Mg6Pd2Au (space group P-3m1) was studied in r2SCAN, where its width of the hyperbolic region equals 0.00 eV and its ⟨ε2^inter⟩ (800–2500 nm) equals 30.
Within r2SCAN, Ca2Pd4AuSb3 (space group P-4m2) is found to have a width of the hyperbolic region of 0.00 eV and a ⟨ε2^inter⟩ (800–2500 nm) of 26.
SrNi12Si6 (space group R-3m) was studied in r2SCAN, where its width of the hyperbolic region equals 0.00 eV and its ⟨ε2^inter⟩ (800–2500 nm) equals 36.
Ca4Zn3 (space group R-3m) was studied in r2SCAN, where its width of the hyperbolic region equals 0.00 eV and its ⟨ε2^inter⟩ (800–2500 nm) equals 49.
Ca2Cu3AuGa4 (space group P-4m2) was studied in r2SCAN, where its width of the hyperbolic region equals 0.00 eV and its ⟨ε2^inter⟩ (800–2500 nm) equals 37.
Within r2SCAN, Sc6RhTe2 (space group P-62m) is found to have a width of the hyperbolic region of 0.00 eV and a ⟨ε2^inter⟩ (800–2500 nm) of 33.
HfZr2 (space group Cmcm) was studied in r2SCAN, where its width of the hyperbolic region equals 0.00 eV and its ⟨ε2^inter⟩ (800–2500 nm) equals 40.
Li2Tl (space group Cmcm) was studied in r2SCAN, where its width of the hyperbolic region equals 0.00 eV and its ⟨ε2^inter⟩ (800–2500 nm) equals 22.
Within r2SCAN, Mg3Ag12Ga (space group P4/mmm) is found to have a width of the hyperbolic region of 0.00 eV and a ⟨ε2^inter⟩ (800–2500 nm) of 15.
AgAu5 (space group Amm2) was studied in r2SCAN, where its width of the hyperbolic region equals 0.00 eV and its ⟨ε2^inter⟩ (800–2500 nm) equals 9.3.
LaAg3 (space group Pmmn) was studied in r2SCAN, where its width of the hyperbolic region equals 0.00 eV and its ⟨ε2^inter⟩ (800–2500 nm) equals 42.
Ag3In2Ga2 (space group C2/m) was studied in r2SCAN, where its width of the hyperbolic region equals 0.00 eV and its ⟨ε2^inter⟩ (800–2500 nm) equals 50.
Mg6PtAg5 (space group Cmmm) was studied in r2SCAN, where its width of the hyperbolic region equals 0.00 eV and its ⟨ε2^inter⟩ (800–2500 nm) equals 21.
CaIn4Ga2 (space group Cmmm) was studied in r2SCAN, where its width of the hyperbolic region equals 0.00 eV and its ⟨ε2^inter⟩ (800–2500 nm) equals 68.
Within r2SCAN, InSn3 (space group I4/mmm) is found to have a width of the hyperbolic region of 0.00 eV and a ⟨ε2^inter⟩ (800–2500 nm) of 45.
Within r2SCAN, Y2NiPt3In2 (space group P3m1) is found to have a width of the hyperbolic region of 0.00 eV and a ⟨ε2^inter⟩ (800–2500 nm) of 36.
ScMg2Au2 (space group Pmmn) was studied in r2SCAN, where its width of the hyperbolic region equals 0.00 eV and its ⟨ε2^inter⟩ (800–2500 nm) equals 38.
Within r2SCAN, Nb2Ni3Al (space group P63/mmc) is found to have a width of the hyperbolic region of 0.00 eV and a ⟨ε2^inter⟩ (800–2500 nm) of 50.
ScTiRh (space group P4/nmm) was studied in r2SCAN, where its width of the hyperbolic region equals 0.00 eV and its ⟨ε2^inter⟩ (800–2500 nm) equals 42.
Pd2PtAu (space group R3m) was studied in r2SCAN, where its width of the hyperbolic region equals 0.00 eV and its ⟨ε2^inter⟩ (800–2500 nm) equals 52.
V3W4Mo4 (space group C2/m) was studied in r2SCAN, where its width of the hyperbolic region equals 0.00 eV and its ⟨ε2^inter⟩ (800–2500 nm) equals 46.
Within r2SCAN, Ba3Zn4Ga4 (space group Immm) is found to have a width of the hyperbolic region of 0.00 eV and a ⟨ε2^inter⟩ (800–2500 nm) of 30.
Ir2ZrAl (space group I4/mmm) was studied in r2SCAN, where its width of the hyperbolic region equals 1.60 eV and its ⟨ε2^inter⟩ (800–2500 nm) equals 6.5.
Within r2SCAN, Mg5Rh4Pd (space group P4/mmm) is found to have a width of the hyperbolic region of 0.00 eV and a ⟨ε2^inter⟩ (800–2500 nm) of 25.